DFT results

When a two-dimensional crystal of YBiO₂I₂ is calculated with DFT (r2SCAN) (remark: doubtful), the electron affinity is 4.24 eV.

When Rb₂TeBr₆ (101) in No. 87 (12.4 Å thick layer) is calculated with hybrid DFT (HSE06), the electron affinity is 3.62 eV.